DFT results

With r2SCAN+rVV10, we obtain for a slab model of the monoclinic HfO2 (011) surface (P21/c, free-standing, 7 cation layers) (without adsorbed species) (remark: not checked against measurements) an average bond length of 2-fold coordinated O at the surface with the higher vacuum level of 2.04 Å, a mean Bader charge on O atoms coordinated to 2 cations on the higher-vacuum-level face of -1.29 e, an average bond length of 3-fold coordinated O at the surface with the higher vacuum level of 2.11 Å and a mean Bader charge on O atoms coordinated to 3 cations on the higher-vacuum-level face of -1.28 e.
Calculations on a free-standing (111) film of 3 cation layers cut from polar orthorhombic (Pca21) Hf0.5Zr0.5O2 (polar axis c, Hf and Zr in alternate planes, in-plane lattice relaxed, with areas as cut, bare) with r2SCAN+rVV10 (remark: not checked against measurements) yield a mean cation–O bond length for 2-coordinate O on the negatively polarized surface of 1.99 Å, an average partial charge (Bader) of O with cation coordination number 2 at the negative polar surface of -1.26 e, a mean cation–O bond length for 3-coordinate O on the negatively polarized surface of 2.12 Å, an average partial charge (Bader) of O with cation coordination number 3 at the negative polar surface of -1.33 e, a mean cation–O bond length for 4-coordinate O on the negatively polarized surface of 2.18 Å and an average partial charge (Bader) of O with cation coordination number 4 at the negative polar surface of -1.34 e.
With r2SCAN+rVV10, we obtain for a polar o-phase (Pca21) ZrO2 (001) film with 12 layers of metal ions and vacuum on both sides (polar axis [001], adsorbed species: OH⁻ (positive face) and H⁺ (negative face), 1 each per 27 Å²) (remark: not checked against measurements) a mean cation–O bond length for 2-coordinate O on the negatively polarized surface of 2.01 Å, an average partial charge (Bader) of O with cation coordination number 2 at the negative polar surface of -1.24 e, a mean cation–O bond length for 3-coordinate O on the negatively polarized surface of 2.18 Å, an average partial charge (Bader) of O with cation coordination number 3 at the negative polar surface of -1.35 e, an average cation–OH bond length for 2-fold coordinated OH on the negative polar surface of 2.19 Å and a mean Bader charge of μ_2-OH on the face at the negative end of the polarization of -0.68 e.